amorphous InGaZnO4 of low density (5.53 g/cm³), Ga atom (bonded to 5 O at 1.85 to 2.14 Å), defect-free, quenched sample 3 | LAK on r²SCAN geometries (remark: such values missed their lab check; a learned potential made the glass) | NQCC C_Q for Ga-71 10.6 MHz
amorphous In-Ga-Zn-O (In:Ga:Zn = 2:3:1), Ga atom (bonded to 5 O; 3.56 Å from the defect) at an O vacancy holding one H (charge +1; as H on metal; the missing O was bonded to 1 In and 2 Ga; nearest metals Ga at 1.8 Å, In at 2.2 Å, Ga at 2.9 Å, Ga at 3.4 Å and Ga at 3.6 Å) | LAK on r²SCAN geometries (remark: such values missed their lab check; a learned potential made the glass; includes a lasting rearrangement of the glass) | NQCC C_Q for Ga-71 10.8 MHz
amorphous In-Ga-Zn-O (In:Ga:Zn = 1:3:6), Ga atom (neighbours O at 1.85, 1.88 and 1.96 Å; H at 1.55 Å; nearest metal Zn at 2.75 Å; 1.55 Å from the defect) at an O vacancy holding two H (charge 0; as two H on metals; the missing O was bonded to 1 Ga and 3 Zn; nearest metals Zn at 2.0 Å, Zn at 2.1 Å, Ga at 2.6 Å, Zn at 2.8 Å and Zn at 3.3 Å) | HSE06 on r²SCAN geometries (remark: such values missed their lab check; a learned potential made the glass) | NQCC C_Q for Ga-71 31.5 MHz | electric field gradient asymmetry parameter 0.82
amorphous In-Ga-Zn-O (In:Ga:Zn = 3:2:1), Ga atom (bonded to 4 O; 3.51 Å from the defect) at interstitial H (charge -1; as H on metal; nearest metals In at 1.7 Å, In at 2.0 Å, Ga at 2.6 Å, Ga at 2.7 Å and Ga at 3.5 Å) | DFT-r2SCAN (remark: such values missed their lab check; a learned potential made the glass; usually not the lowest form at this charge) | NQCC C_Q for Ga-71 -20.7 MHz | electric field gradient asymmetry parameter 0.21
amorphous In-Ga-Zn-O (In:Ga:Zn = 5:1:6), Ga atom (bonded to 4 O; 2.62 Å from the defect) at interstitial H (charge +1; as a hydroxyl; nearest metals Zn at 2.4 Å, Zn at 2.5 Å, In at 2.5 Å, Zn at 2.5 Å and Ga at 2.6 Å) | DFT-r2SCAN (remark: such values missed their lab check; a learned potential made the glass) | NQCC C_Q for Ga-71 16.2 MHz | electric field gradient asymmetry parameter 0.26
amorphous In-Ga-Zn-O (In:Ga:Zn = 4:1:1), Ga atom (bonded to 4 O at 1.83 to 1.88 Å), pristine, quenched model 1 | HSE06 on r²SCAN geometries (remark: such values missed their lab check; a learned potential made the glass) | NQCC C_Q for Ga-71 -13.4 MHz
amorphous In-Ga-Zn-O (In:Ga:Zn = 2:1:1), Ga atom (bonded to 5 O; 3.81 Å from the defect) at an O vacancy holding one H (charge -1; as H on metal; the missing O was bonded to 1 In, 1 Ga and 1 Zn; nearest metals In at 2.2 Å, In at 2.6 Å, Ga at 3.3 Å, Zn at 3.6 Å and Ga at 3.8 Å) | DFT-r2SCAN (remark: such values missed their lab check; a learned potential made the glass; it may ionize in a larger cell; metals trap two of the electrons, and in HSE06 such forms are almost never as stable as charge +1; includes a lasting rearrangement of the glass) | NQCC C_Q for Ga-71 12.4 MHz | electric field gradient asymmetry parameter 0.47
amorphous ternary oxide containing indium and gallium in a mole ratio of 1 to 1, Ga atom (bonded to 5 O at 1.86 to 2.04 Å), pristine, quenched model 4 | DFT-r2SCAN (remark: such values missed their lab check; a learned potential made the glass) | NQCC C_Q for Ga-71 6.6 MHz | electric field gradient asymmetry parameter 0.84
amorphous In-Ga-Zn-O (In:Ga:Zn = 1:1:2), Ga atom (bonded to 5 O at 1.85 to 2.01 Å), pristine, quenched model 1 | LAK on r²SCAN geometries (remark: such values missed their lab check; a learned potential made the glass) | NQCC C_Q for Ga-71 -12.0 MHz
amorphous In-Ga-Zn-O (In:Ga:Zn = 2:1:2), Ga atom (bonded to 4 O; 3.61 Å from the defect) at interstitial H (charge -1; as H on metal; nearest metals Zn at 1.7 Å, In at 1.8 Å, In at 2.4 Å, In at 3.1 Å and Zn at 3.6 Å) | LAK on r²SCAN geometries (remark: such values missed their lab check; a learned potential made the glass; usually not the lowest form at this charge) | NQCC C_Q for Ga-71 21.4 MHz
amorphous In-Ga oxide (In:Ga = 1:2), Ga atom (bonded to 4 O; to 5 O without the defect; 1.85 Å from the defect) at an O vacancy (charge 0; the missing O was bonded to 1 In and 2 Ga; nearest metals Ga at 1.6 Å, Ga at 1.8 Å, In at 2.2 Å, Ga at 3.2 Å and Ga at 3.5 Å) | DFT-r2SCAN (remark: such values missed their lab check; a learned potential made the glass) | NQCC C_Q for Ga-71 25.5 MHz | electric field gradient asymmetry parameter 0.62
amorphous Ga₂O₃ (a-Ga₂O₃), Ga atom (bonded to 4 O; to 5 O without the defect; 3.61 Å from the defect) at an O vacancy holding one H (charge -1; as H on metal; the missing O was bonded to 3 Ga; nearest metals Ga at 1.1 Å, Ga at 1.6 Å, Ga at 2.5 Å, Ga at 3.1 Å and Ga at 3.4 Å) | LAK on r²SCAN geometries (remark: such values missed their lab check; a learned potential made the glass; metals trap two of the electrons, and in HSE06 such forms are almost never as stable as charge +1) | NQCC C_Q for Ga-71 11.3 MHz
amorphous ternary oxide containing indium and gallium in a mole ratio of 1 to 5, Ga atom (bonded to 5 O at 1.83 to 2.04 Å), pristine, quenched model 1 | DFT-r2SCAN (remark: such values missed their lab check; a learned potential made the glass) | NQCC C_Q for Ga-71 -25.0 MHz | electric field gradient asymmetry parameter 0.51
amorphous Ga-Zn oxide (Ga:Zn = 1:2), Ga atom (bonded to 4 O; 3.47 Å from the defect) at an O vacancy (charge 0; the missing O was bonded to 2 Ga and 1 Zn; nearest metals Ga at 1.6 Å, Ga at 1.6 Å, Zn at 2.9 Å, Zn at 3.4 Å and Zn at 3.4 Å) | DFT-r2SCAN (remark: such values missed their lab check; a learned potential made the glass; includes a lasting rearrangement of the glass) | NQCC C_Q for Ga-71 19.4 MHz | electric field gradient asymmetry parameter 0.45
amorphous ternary oxide containing indium and gallium in a mole ratio of 3 to 1, Ga atom (bonded to 5 O; 3.24 Å from the defect) at interstitial H (charge -1; as H on metal; nearest metals In at 1.7 Å, Ga at 2.3 Å, In at 3.0 Å, Ga at 3.2 Å and Ga at 3.2 Å) | LAK on r²SCAN geometries (remark: such values missed their lab check; a learned potential made the glass; the structure isn't a minimum in HSE06; usually not the lowest form at this charge; includes a lasting rearrangement of the glass; the sign means little, as η is near 1) | NQCC C_Q for Ga-71 14.6 MHz
amorphous In-Ga-Zn-O (In:Ga:Zn = 1:2:1), Ga atom (bonded to 4 O at 1.80 to 1.87 Å), pristine, quenched model 1 | LAK on r²SCAN geometries (remark: such values missed their lab check; a learned potential made the glass) | NQCC C_Q for Ga-71 29.6 MHz
amorphous In-Ga-Zn-O (In:Ga:Zn = 1:4:1), Ga atom (bonded to 4 O at 1.82 to 1.94 Å), pristine, quenched model 2 | r²SCAN with semicore states (remark: such values missed their lab check; a learned potential made the glass) | NQCC C_Q for Ga-71 25.9 MHz
amorphous In-Ga-Zn-O (In:Ga:Zn = 1:3:2), Ga atom (bonded to 5 O; 1.99 Å from the defect) at an O vacancy holding one H (charge -1; as H on metal; the missing O was bonded to 1 Ga and 3 Zn; nearest metals Ga at 1.6 Å, Zn at 1.6 Å, Ga at 2.0 Å, Ga at 3.2 Å and Ga at 3.3 Å) | LAK on r²SCAN geometries (remark: such values missed their lab check; a learned potential made the glass; it may ionize in a larger cell; metals trap two of the electrons, and in HSE06 such forms are almost never as stable as charge +1) | NQCC C_Q for Ga-71 -15.6 MHz
amorphous ternary oxide containing gallium and zinc in a mole ratio of 5 to 1, Ga atom (bonded to 4 O; 2.91 Å from the defect) at an O vacancy (charge +2; the missing O was bonded to 1 Ga and 2 Zn; nearest metals Ga at 2.3 Å, Zn at 2.9 Å, Ga at 2.9 Å, Zn at 2.9 Å and Ga at 3.3 Å) | DFT-r2SCAN (remark: such values missed their lab check; a learned potential made the glass) | NQCC C_Q for Ga-71 20.1 MHz | electric field gradient asymmetry parameter 0.63
amorphous In-Ga-Zn oxide (In:Ga:Zn = 4:2:3), Ga atom (bonded to 5 O; 3.98 Å from the defect) at an O vacancy holding two H (charge +2; as one H on metal and a hydroxyl; the missing O was bonded to 3 In; nearest metals In at 2.0 Å, In at 2.2 Å, In at 2.2 Å, Ga at 3.0 Å and Zn at 3.1 Å) | HSE06 on r²SCAN geometries (remark: such values missed their lab check; a learned potential made the glass) | NQCC C_Q for Ga-71 15.9 MHz
amorphous ternary oxide containing gallium and zinc in a mole ratio of 1 to 1, Ga atom (bonded to 4 O; 3.97 Å from the defect) at an O vacancy holding two H (charge +2; as one H on metal and a hydroxyl; the missing O was bonded to 2 Ga and 1 Zn; nearest metals Ga at 1.7 Å, Ga at 2.1 Å, Zn at 2.2 Å, Zn at 3.3 Å and Zn at 3.5 Å) | HSE06 on r²SCAN geometries (remark: such values missed their lab check; a learned potential made the glass) | NQCC C_Q for Ga-71 15.2 MHz
amorphous In-Ga oxide (In:Ga = 2:1), Ga atom (neighbours O at 1.95, 1.96, 1.97, 2.01 and 2.05 Å; H at 1.81 Å; nearest metal In at 3.12 Å; 1.81 Å from the defect) at interstitial H (charge -1; as H on metal; nearest metals Ga at 1.8 Å, In at 1.8 Å, In at 2.9 Å, Ga at 3.0 Å and Ga at 3.3 Å) | DFT-r2SCAN (remark: such values missed their lab check; a learned potential made the glass; usually not the lowest form at this charge) | NQCC C_Q for Ga-71 12.1 MHz | electric field gradient asymmetry parameter 0.86
amorphous In-Ga-Zn-O (In:Ga:Zn = 2:2:1), Ga atom (bonded to 5 O; 3.49 Å from the defect) at interstitial H (charge -1; as H on metal; nearest metals In at 1.8 Å, In at 1.9 Å, Ga at 2.7 Å, Ga at 3.2 Å and In at 3.4 Å) | HSE06 on r²SCAN geometries (remark: such values missed their lab check; a learned potential made the glass; usually not the lowest form at this charge) | NQCC C_Q for Ga-71 17.9 MHz